B-Ta2O5 (space group C2/c) by GGA-PBEsol => average distance from Ta to its 6 nearest neighbors 1.999 angstrom
Y2TaNbO8 (space group P-1) by GGA-PBEsol => average distance from Ta to its 6 nearest neighbors 1.998 angstrom